First-principles data

VMoPt8 in #83 by DFT (PBEsol) → volume 14.7 Å³/atom
Ta2WS4Te2 in #156 by rev-vdW-DF2 → volume 21.7 Å³/atom
CdHfF6 in R-3 by PET-MAD-S 1.6 (machine-learned potential) (remark: doubtful: it relaxed to a cell whose proportions differ from the given one's by over 8%) → volume 16.0 Å³/atom
RbHgNO3Cl2 in #194 by DFT (PBEsol) → volume 20.7 Å³/atom